DFT results

We ran DD-PBE0 on HSE06 geometries on a substitutional Si impurity at the Hf site adjacent to an O-site vacancy ($\mathrm{Si_{Hf}}$–$\mathrm{V_{O}}$) in ferroelectric orthorhombic HfO$_{2}$ (charge -1, spin 1/2, on the O site with 3 Hf at a mean 2.10 Å, about C1 symmetry, nucleus: Si with 2 O at 1.74 to 1.75 Å, part of the defect and with the most spin) (remark: the electron may be partly the host's own) and found that its integrated spin magnetization in the atom's Voronoi volume is 0.490 electrons. We ran PBEsol on HSE06 geometries on a substitutional S impurity at the Si site ($\mathrm{S_{Si}}$) in 4H-SiC (4H polytype, charge -1, spin 1/2, on the quasi-cubic site of Si, about Cs symmetry, nucleus: Si with 4 C at 1.88 to 1.89 Å, 1.88 Å from the atom with the most spin, mean of 2 alike) and found that its integrated spin magnetization in the atom's Voronoi volume is 0.018 electrons. When In on Si's site next to Se on Si's site in diamond cubic Si (Fd-3m) (charge 0, spin 1/2, about C3v symmetry, nucleus: Se with 3 Si at 2.48 Å and 1 In at 2.74 Å, part of the defect, 2.48 Å from the atom with the most spin) is calculated with PBEsol on HSE06 geometries (remark: probably depends on the cell's size), the integrated spin magnetization in the atom's Voronoi volume is 0.038 electrons.